First-principles data

formula, space group, method, result
SrSnS2, Fd-3m, "r2SCAN, averaged at 300 K", direction-averaged hole mass 0.71 mₑ
Hg3InSe4Br, P1, "r2SCAN+rVV10, averaged at 300 K", direction-averaged hole mass 0.41 mₑ
Ba2FeTaO6, Fm-3m, "r2SCAN, averaged at 300 K", direction-averaged hole mass 1.07 mₑ
InSI, Pmmn, "r2SCAN+rVV10, averaged at 300 K", direction-averaged hole mass 0.57 mₑ
Ge2SbSeBr2, P-3m1, "a calculation of effective masses (r2SCAN on HSE06+D3's structure, without spin-orbit coupling)", "direction-averaged hole mass 0.37 mₑ; DOS effective mass of electrons m_de 0.27 mₑ; electron effective mass in the lightest direction 0.22 mₑ; electron effective mass in the heaviest direction 0.68 mₑ; energy of the next band above the CBM at the same k-point, relative to the CBM 0.27 eV; valence-band DOS effective mass 0.92 mₑ"
In6Te2Se7, P31m, "PBE, averaged at 300 K", direction-averaged hole mass 1.70 mₑ
Ga2GeSe2, P3m1, "r2SCAN+rVV10, averaged at 300 K", direction-averaged hole mass 0.42 mₑ
CdI2, P42/nmc, "r2SCAN, averaged at 300 K", direction-averaged hole mass 1.58 mₑ
monoclinic NaSbS2, C2/c, "r2SCAN+rVV10, averaged at 300 K", direction-averaged hole mass 0.35 mₑ
ZrSeS, P3m1, "r2SCAN+D4, averaged at 300 K", direction-averaged hole mass 0.47 mₑ
CuAl2SbSe2, Cmc21, "r2SCAN, averaged at 300 K", direction-averaged hole mass 0.38 mₑ
MgCdBr4, R-3m, "r2SCAN, averaged at 300 K", direction-averaged hole mass 3.47 mₑ
3R-MoSeS, R3m, "r2SCAN+D4, averaged at 300 K", direction-averaged hole mass 0.85 mₑ
YInSb2O8, P2/c, "a calculation of effective masses (r2SCAN on HSE06's structure, without spin-orbit coupling)", "direction-averaged hole mass 4.78 mₑ; DOS effective mass of electrons m_de 0.32 mₑ; electron effective mass in the lightest direction 0.30 mₑ; electron effective mass in the heaviest direction 0.35 mₑ; energy of the next band above the CBM at the same k-point, relative to the CBM 2.07 eV; valence-band DOS effective mass 9.60 mₑ"
Mn2SnSeS3, Amm2, "r2SCAN+rVV10, averaged at 300 K", direction-averaged hole mass 0.63 mₑ
AlSiSe3, R-3, "r2SCAN+rVV10, averaged at 300 K", direction-averaged hole mass 0.97 mₑ